DFT results

In experiments on unstrained La4Ti3O12 (12R, R-3), a = 5.551, c = 26.178 Å. With r²SCAN, we obtain for lanthanum titanium oxide (La4Ti3O12) (R-3) (+0.75% biaxial strain parallel to (0001)) a unit-cell parameter a of 5.604 angstrom, a c-axis lattice parameter of 26.06 angstrom, a density ρ of 6.264 g/cc, an average distance from each atom to its closest neighbor of 2.026 angstrom, a shortest La nearest-neighbour distance of 2.436 angstrom and a maximum distance from La to its first-shell neighbors of 2.811 angstrom.
Calculations on Ta2BeNb3 (R-3m) with r²SCAN yield a unit-cell parameter a of 5.219 angstrom, a c-axis lattice parameter of 12.90 angstrom, a density ρ of 10.64 g/cc and an average distance from each atom to its closest neighbor of 2.749 angstrom.
With r²SCAN, we obtain for LaAgF4 (P4/mmm) a unit-cell parameter a of 4.068 angstrom, a c-axis lattice parameter of 5.776 angstrom, a density ρ of 5.606 g/cc, an average distance from each atom to its closest neighbor of 2.453 angstrom and an average bond length from La to its 8 closest atoms of 2.432 angstrom.
With r²SCAN, we obtain for CdMgSTe (Pmm2) (-1.5% biaxial strain parallel to (100)) (remark: doubtful: a label or description may not fit the structure that was computed) a unit-cell parameter a of 4.286 angstrom, a b-axis length of 4.438 angstrom and a (100) out-of-plane strain of 1.467 %.
Calculations on WRuNi2 (I4/mmm) with r²SCAN yield a unit-cell parameter a of 3.639 angstrom, a c-axis lattice parameter of 7.544 angstrom, a density ρ of 13.38 g/cc and an average distance from each atom to its closest neighbor of 2.573 angstrom.
With rVV10, we obtain for At2HLu (P6_3/mmc) a unit-cell parameter a of 4.019 angstrom, a c-axis lattice parameter of 15.88 angstrom, a density ρ of 8.909 g/cc and an average distance from each atom to its closest neighbor of 2.762 angstrom.
With r2SCAN+rVV10, we obtain for Mo2CrS2Se4 (P3m1) (-2% biaxial strain in the (0001) plane) (remark: not the ground state; doubtful) a unit-cell parameter a of 3.160 angstrom, a c-axis lattice parameter of 19.92 angstrom, a density ρ of 6.014 g/cc, an average distance from each atom to its closest neighbor of 2.439 angstrom, a shortest Mo nearest-neighbour distance of 2.501 angstrom and a maximum distance from Mo to its first-shell neighbors of 2.501 angstrom.
In the lab, unstrained Al (fcc, Fm-3m) shows a = 4.04 Å (298 K) and a density of 2.7 g/cm³. Calculations on face-centered cubic aluminum (uniaxially strained by -3.6% along [111]) with r²SCAN (remark: doubtful: the k-mesh, or the interpolation on it, may be too coarse) yield a unit-cell parameter a of 3.969 angstrom, a density ρ of 2.870 g/cc, an average distance from each atom to its closest neighbor of 2.765 angstrom, a shortest Al nearest-neighbour distance of 2.765 angstrom, a maximum distance from Al to its first-shell neighbors of 2.848 angstrom and a mean strain normal to the load axis of 0.824 %.
With r2SCAN+D3(BJ), we obtain for W4S5Se3 (P3m1) a unit-cell parameter a of 3.214 angstrom, a c-axis lattice parameter of 25.33 angstrom, a density ρ of 8.302 g/cc, an average distance from each atom to its closest neighbor of 2.447 angstrom, a shortest Se nearest-neighbour distance of 2.513 angstrom and a maximum distance from Se to its first-shell neighbors of 2.519 angstrom.
Calculations on MgNSSc (P4/mmm) with r²SCAN yield a unit-cell parameter a of 3.351 angstrom, a c-axis lattice parameter of 5.108 angstrom, a density ρ of 3.338 g/cc and an average distance from each atom to its closest neighbor of 2.370 angstrom.
With r²SCAN, we obtain for SSe3TeZn5 (R3m) a unit-cell parameter a of 4.033 angstrom, a c-axis lattice parameter of 49.40 angstrom, a density ρ of 5.179 g/cc and an average distance from each atom to its closest neighbor of 2.437 angstrom.
With r²SCAN, we obtain for B7P2Bi3Sb2 (R3m) (at 7.5 GPa) a unit-cell parameter a of 3.572 angstrom, a c-axis lattice parameter of 61.53 angstrom, a density ρ of 7.384 g/cc, an average distance from each atom to its closest neighbor of 2.117 angstrom, a shortest Bi nearest-neighbour distance of 2.237 angstrom and a maximum distance from Bi to its first-shell neighbors of 2.341 angstrom.